Calculated properties

According to r2SCAN meta-GGA, O12Y6Zr [R-3] has a volume of 14 Å³/atom. According to r2SCAN+rVV10, Cu2InS3 [Cc] (temperature: 300) (remark: without scattering by electrons; metallic, and in good metals electrons carry most of the heat; the lattice part leaves out scattering by electrons, so may be too high) has a lattice thermal conductivity in its best direction at 300 K by the Boltzmann equation in r2SCAN of 13.35 W/(m K), a mean lattice thermal conductivity with one isotope of each element at 300 K by the Boltzmann equation in r2SCAN of 12.75 W/(m K), a lattice thermal conductivity along a at 300 K by the Boltzmann equation in r2SCAN of 13.17 W/(m K), a lattice thermal conductivity along b at 300 K by the Boltzmann equation in r2SCAN of 11.99 W/(m K) and a lattice thermal conductivity along c at 300 K by the Boltzmann equation in r2SCAN of 12.98 W/(m K).